Calculated properties

At the BLYP level, zinc-blende HgS (+0.5% uniaxial strain along [001]) shows a lowest zone-center optical phonon frequency (negative if imaginary) of 133.4 cm-1.
At the HISS level, SrTi₂C₂ (I4/mmm, #139) (on the lattice of SrMn2C2) shows an average DOS within approximately ±0.2 eV of the Fermi level of 0.280 states/eV per atom.
At the SCAN level, InAl2NAs2 (P3m1) (remark: doubtful: it includes the strain energy of another functional's geometry) shows a ΔEf of -0.43 eV/atom.
At the SOGGA level, LiSrBi (P4/nmm, #129) shows a computed lowest direct band-gap energy E_dir of 0.522 eV.